Calculated properties

Y3RhAl3Sn2 (space group No. 189) | DFT (r2SCAN) | 4d-projected local density of states at the Fermi level per eV per yttrium atom: 0.44 | 4d-projected local density of states at the Fermi level per eV per rhodium atom: 0.24 | 3p-projected local density of states at the Fermi level per eV per aluminum atom: 0.14 | 5s-projected local density of states at the Fermi level per eV per tin atom: 0.008 | 5p-projected local density of states at the Fermi level per eV per tin atom: 0.091
Ba2Rh2Sb (space group No. 15) | r2SCAN+rVV10 | 5d-projected local density of states at the Fermi level per eV per barium atom: 0.14 | 4d-projected local density of states at the Fermi level per eV per rhodium atom: 0.19 | 5s-projected local density of states at the Fermi level per eV per antimony atom: 0.015 | 5p-projected local density of states at the Fermi level per eV per antimony atom: 0.17
Rh4Cu15Au (space group No. 123) | DFT (r2SCAN) | 4d-projected local density of states at the Fermi level per eV per rhodium atom: 1.31 | 3d-projected local density of states at the Fermi level per eV per copper atom: 0.28 | 5d-projected local density of states at the Fermi level per eV per gold atom: 0.066
La8IrIn3 (space group No. 186) | DFT (r2SCAN) | 5d-projected local density of states at the Fermi level per eV per lanthanum atom: 0.36 | 4f-projected local density of states at the Fermi level per eV per lanthanum atom: 0.053 | 5d-projected local density of states at the Fermi level per eV per iridium atom: 0.13 | 5s-projected local density of states at the Fermi level per eV per indium atom: 0.012 | 5p-projected local density of states at the Fermi level per eV per indium atom: 0.21
Sr2Rh4InAs3 (space group No. 115) | DFT (r2SCAN) | 4d-projected local density of states at the Fermi level per eV per strontium atom: 0.31 | 4d-projected local density of states at the Fermi level per eV per rhodium atom: 0.51 | 5s-projected local density of states at the Fermi level per eV per indium atom: 0.062 | 5p-projected local density of states at the Fermi level per eV per indium atom: 0.42 | 4s-projected local density of states at the Fermi level per eV per arsenic atom: 0.018 | 4p-projected local density of states at the Fermi level per eV per arsenic atom: 0.30
ordered ScGa0.2Al0.8 (space group No. 123) | DFT (r2SCAN) | 3d-projected local density of states at the Fermi level per eV per scandium atom: 0.58 | 4s-projected local density of states at the Fermi level per eV per gallium atom: 0.040 | 4p-projected local density of states at the Fermi level per eV per gallium atom: 0.12 | 3p-projected local density of states at the Fermi level per eV per aluminum atom: 0.11
YIn2Bi (space group No. 123) | r2SCAN+rVV10 | 4d-projected local density of states at the Fermi level per eV per yttrium atom: 0.51 | 5s-projected local density of states at the Fermi level per eV per indium atom: 0.11 | 5p-projected local density of states at the Fermi level per eV per indium atom: 0.28 | 6s-projected local density of states at the Fermi level per eV per bismuth atom: 0.048 | 6p-projected local density of states at the Fermi level per eV per bismuth atom: 0.30
Sc2MgNb (space group No. 65) | DFT (r2SCAN) | 3d-projected local density of states at the Fermi level per eV per scandium atom: 0.96 | 4d-projected local density of states at the Fermi level per eV per niobium atom: 1.05
Y2Au3Sn (space group No. 25) | DFT (r2SCAN) | 4d-projected local density of states at the Fermi level per eV per yttrium atom: 0.73 | 5d-projected local density of states at the Fermi level per eV per gold atom: 0.055 | 5s-projected local density of states at the Fermi level per eV per tin atom: 0.028 | 5p-projected local density of states at the Fermi level per eV per tin atom: 0.29
Ti3PdZn4 (space group No. 123) | DFT (r2SCAN) | 3d-projected local density of states at the Fermi level per eV per titanium atom: 0.77 | 4d-projected local density of states at the Fermi level per eV per palladium atom: 0.17 | 3d-projected local density of states at the Fermi level per eV per zinc atom: 0.011
LaZr4N6 (space group Cmcm) | DFT (r2SCAN) | 5d-projected local density of states at the Fermi level per eV per lanthanum atom: 0.10 | 4f-projected local density of states at the Fermi level per eV per lanthanum atom: 0.037 | 4d-projected local density of states at the Fermi level per eV per zirconium atom: 0.21 | 2p-projected local density of states at the Fermi level per eV per nitrogen atom: 0.031
Ba2Pd6AlB (space group No. 166) | DFT (r2SCAN) | 5d-projected local density of states at the Fermi level per eV per barium atom: 0.31 | 4d-projected local density of states at the Fermi level per eV per palladium atom: 0.18 | 3p-projected local density of states at the Fermi level per eV per aluminum atom: 0.49 | 2p-projected local density of states at the Fermi level per eV per boron atom: 0.91
ordered W0.75Mo0.25Te0.5Se0.5S (space group No. 156) | r2SCAN+rVV10 | 5d-projected local density of states at the Fermi level per eV per tungsten atom: 0.024 | 4d-projected local density of states at the Fermi level per eV per molybdenum atom: 0.20 | 5s-projected local density of states at the Fermi level per eV per tellurium atom: 0.00 | 5p-projected local density of states at the Fermi level per eV per tellurium atom: 0.20 | 4p-projected local density of states at the Fermi level per eV per selenium atom: 0.00 | 3p-projected local density of states at the Fermi level per eV per sulfur atom: 0.007
Ru2VIn (space group No. 123) | DFT (r2SCAN) | 4d-projected local density of states at the Fermi level per eV per ruthenium atom: 0.30 | 3d-projected local density of states at the Fermi level per eV per vanadium atom: 1.06 | 5s-projected local density of states at the Fermi level per eV per indium atom: 0.021 | 5p-projected local density of states at the Fermi level per eV per indium atom: 0.095
Pd8Se (space group No. 189) | DFT (r2SCAN) | 4d-projected local density of states at the Fermi level per eV per palladium atom: 1.13 | 4p-projected local density of states at the Fermi level per eV per selenium atom: 0.35
Ni2PdGa3 (space group No. 123) | DFT (r2SCAN) | 3d-projected local density of states at the Fermi level per eV per nickel atom: 0.49 | 4d-projected local density of states at the Fermi level per eV per palladium atom: 0.25 | 4s-projected local density of states at the Fermi level per eV per gallium atom: 0.060 | 4p-projected local density of states at the Fermi level per eV per gallium atom: 0.25